| compound | space group | case | theory | remark | result |
|---|---|---|---|---|---|
| Sr2Ag2NiO2Se2 | I4/mmm | (100) slab, 5.9 Å slab | HSE06 hybrid DFT | doubtful: it includes the strain energy of another functional's geometry | γ_surf 0.95 J/m^2 |
| Sc6IrAg5 | Immm | neutral antisite iridium on the scandium sublattice (next to 6 Ag, 2 Ir and 6 Sc), supercell of 24 atoms | r2SCAN meta-GGA | - | average outward breathing displacement of the defect's nearest neighbours 0.031 Å; largest displacement of a host atom 1.056 Å |
| Ag3Te | P6_3/mmc | (10-10) slab, 10.7 Å slab | HSE06 hybrid DFT | doubtful: it includes the strain energy of another functional's geometry | γ_surf 0.18 J/m^2 |
| ordered Sc3Ga0.25Al0.75 | P4/mmm | neutral scandium vacancy (site 5 of 5), supercell of 32 atoms | v2-sregTM | - | near-Fermi-level density of states (DOS, window half-width ≈ 0.4 eV) 1.280 states/eV per atom |